Within DFT (r2SCAN), off-center Rh on the Sc site in scandium trialuminide [Pm-3m] is found to have a relaxation volume in a 216-site supercell of -4.4 Å^3, a shortest defect–Al distance of 2.48 angstrom, a distance of the Rh defect atom from the centre of its site of 0.67 angstrom and a Q_Bader(Rh), defect atom of -2.86 e.

N on O's site in rutile GeO2 [P42/mnm] (charge -1) was studied in DFT (r2SCAN), where its N–Ge distance to the 3 nearest Ge neighbors equals 1.83 angstrom and its spring constant along the N–Ge axis for each of the 3 nearest Ge atoms equals 17.1 eV/Å².